{"compound": "Ba₃ZnP₂O", "space_group": "P4/mmm", "method": "SevenNet-l3i5 (machine-learned potential)", "volume per atom [A^3/atom]": 31.2}